DFT-PBEsol gives Re4As6S3 (space group R3m) (+2% uniaxial strain along [11-20], other dimensions held) (remark: doubtful) a density of electronic states g(E) within roughly 0.4 eV on either side of the Fermi level of 0.110 states/eV per atom. optB86b-vdW predicts that rhombohedral Sb (space group R-3m) (remark: doubtful) has a density of electronic states g(E) within roughly 0.4 eV on either side of the Fermi level of 0.171 states/eV per atom. DFT-PBEsol gives ThB12 (space group Fm-3m) (+2.4% biaxial strain in the (111) plane) a density of electronic states g(E) within roughly 0.4 eV on either side of the Fermi level of 0.134 states/eV per atom, a strain energy of 17.43 meV/atom and an average in-plane stress (tensile positive) of 13.47 GPa. rev-vdW-DF2 predicts that Pd4SnTe5Se5 (space group P3m1) (-0.75% uniaxial strain along [1-100]) has a density of electronic states g(E) within roughly 0.4 eV on either side of the Fermi level of 0.497 states/eV per atom, a strain energy of 0.281 meV/atom and an axial stress under uniaxial loading (tensile positive) of -0.455 GPa. PW91 gives OsMnWZr (space group I-4m2) a density of electronic states g(E) within roughly 0.4 eV on either side of the Fermi level of 0.837 states/eV per atom and a highest spin moment of any atom of 1.129 μ_B. DFT-PBEsol predicts that SrHfMo2P6 (space group Pma2) (+1.5% biaxial strain in the (001) plane, other dimensions held) has a density of electronic states g(E) within roughly 0.4 eV on either side of the Fermi level of 0.430 states/eV per atom, a strain energy of 6.250 meV/atom and an average in-plane stress (tensile positive) of 3.813 GPa. r²SCAN+D3(BJ) predicts that Sn3NbSe8 (space group P-6m2) has a density of electronic states g(E) within roughly 0.4 eV on either side of the Fermi level of 0.447 states/eV per atom. DFT-PBE predicts that Ni2Pt2Co2FeMn (space group P4/mmm) (+2.4% biaxial strain in the (001) plane, other dimensions held) has a density of electronic states g(E) within roughly 0.4 eV on either side of the Fermi level of 0.987 states/eV per atom, a near-EF spin polarization of -33.74 %, a highest spin moment of any atom of 3.439 μ_B, a strain energy of 17.29 meV/atom and an average in-plane stress (tensile positive) of 8.695 GPa. rev-vdW-DF2 gives AlSc3B2N6 (space group Amm2) a density of electronic states g(E) within roughly 0.4 eV on either side of the Fermi level of 0.146 states/eV per atom. DFT-PBE gives K2NiF4-type distrontium ruthenate a density of electronic states g(E) within roughly 0.4 eV on either side of the Fermi level of 0.455 states/eV per atom. DFT-PBEsol predicts that Al8MoTi3 (space group Imm2) (-1% uniaxial strain along [100]) has a density of electronic states g(E) within roughly 0.4 eV on either side of the Fermi level of 0.559 states/eV per atom, a strain energy of 0.551 meV/atom and an axial stress under uniaxial loading (tensile positive) of -1.089 GPa. DFT-PBE gives Pb3CuZr5 (space group P6_3/mcm) (at 0.5 GPa) a density of electronic states g(E) within roughly 0.4 eV on either side of the Fermi level of 0.783 states/eV per atom. PBE+D3(BJ) predicts that Sn2WMoS8 (space group Pmm2) has a density of electronic states g(E) within roughly 0.4 eV on either side of the Fermi level of 0.326 states/eV per atom. optB86b-vdW gives HfMo2N3 (space group C2/m) (+1.6% uniaxial strain along [010]) a density of electronic states g(E) within roughly 0.4 eV on either side of the Fermi level of 0.364 states/eV per atom. r²SCAN+D3(BJ) gives TaMo3S8 (space group Pmm2) (-1.6% uniaxial strain along [001]) a density of electronic states g(E) within roughly 0.4 eV on either side of the Fermi level of 0.214 states/eV per atom, a strain energy of 3.278 meV/atom and an axial stress under uniaxial loading (tensile positive) of -3.483 GPa. LAK predicts that ordered Zr0.5Ti0.5Si2 (space group C2/m) has a density of electronic states g(E) within roughly 0.4 eV on either side of the Fermi level of 0.273 states/eV per atom. DFT (r2SCAN) predicts that SnCu3O (space group P-4m2) (remark: doubtful) has a density of electronic states g(E) within roughly 0.4 eV on either side of the Fermi level of 0.463 states/eV per atom. DFT-PBEsol gives Ni5Ce (space group P6/mmm) (at 12 GPa, started as Imm2) a density of electronic states g(E) within roughly 0.4 eV on either side of the Fermi level of 1.177 states/eV per atom, a near-EF spin polarization of -13.31 %, a highest spin moment of any atom of 0.199 μ_B and a H − H(P6/mmm) of -0.020 meV/atom. DFT-PBE predicts that Pd3Zr2Ba2O8 (space group I4/mmm) (remark: doubtful) has a density of electronic states g(E) within roughly 0.4 eV on either side of the Fermi level of 0.526 states/eV per atom. DFT (r2SCAN) predicts that Ni2CoMn (space group Pmmm) has a density of electronic states g(E) within roughly 0.4 eV on either side of the Fermi level of 0.873 states/eV per atom and a highest spin moment of any atom of 3.493 μ_B. DFT (r2SCAN) predicts that ordered MoGe0.5Si1.5 (space group Aem2) has a density of electronic states g(E) within roughly 0.4 eV on either side of the Fermi level of 0.104 states/eV per atom. DFT-PBEsol predicts that Au2CuSn3 (space group P-3m1) (+2% uniaxial strain along [1-100]) has a density of electronic states g(E) within roughly 0.4 eV on either side of the Fermi level of 0.348 states/eV per atom, a strain energy of 1.720 meV/atom and an axial stress under uniaxial loading (tensile positive) of 1.354 GPa. LDA (VWN) gives ordered Hf0.2Ti0.8Se2 (space group P-3m1) (at 6 GPa) a density of electronic states g(E) within roughly 0.4 eV on either side of the Fermi level of 0.318 states/eV per atom. DFT-PBE predicts that Mo4NbTaP6 (space group Cm) (-4.5% biaxial strain in the (100) plane, other dimensions held) (remark: doubtful: the average over energy may be far from the value at the Fermi level itself, and can even change the other way) has a density of electronic states g(E) within roughly 0.4 eV on either side of the Fermi level of 0.396 states/eV per atom. vdW-DF gives Ag10YK (space group P6/mmm) (+1.6% uniaxial strain along [1-100]) a density of electronic states g(E) within roughly 0.4 eV on either side of the Fermi level of 0.416 states/eV per atom. DFT-PBE predicts that TiMoN (space group Fdd2) has a density of electronic states g(E) within roughly 0.4 eV on either side of the Fermi level of 0.718 states/eV per atom. DFT (LDA) predicts that CrTiCN (space group Cm) (-0.75% biaxial strain in the (001) plane) has a density of electronic states g(E) within roughly 0.4 eV on either side of the Fermi level of 0.533 states/eV per atom and a highest spin moment of any atom of 1.191 μ_B. rev-vdW-DF2 predicts that ordered Sn0.25Si0.75 (space group P3m1) (at 1.5 GPa) has a density of electronic states g(E) within roughly 0.4 eV on either side of the Fermi level of 0.160 states/eV per atom. DFT (r2SCAN) predicts that NbW2C3 (space group P3m1) (P3m1 order with 17% unlike pairs) has a density of electronic states g(E) within roughly 0.4 eV on either side of the Fermi level of 0.486 states/eV per atom. DFT (r2SCAN) gives MoWGe2Si2 (space group Amm2) a density of electronic states g(E) within roughly 0.4 eV on either side of the Fermi level of 0.137 states/eV per atom. DFT-PBE gives Nb3WO8 (space group P2/m) (-1% uniaxial strain along [010]) a density of electronic states g(E) within roughly 0.4 eV on either side of the Fermi level of 0.443 states/eV per atom and an axial stress under uniaxial loading (tensile positive) of -2.833 GPa. DFT (LDA) predicts that WMo2VS8 (space group Pmm2) has a density of electronic states g(E) within roughly 0.4 eV on either side of the Fermi level of 0.230 states/eV per atom.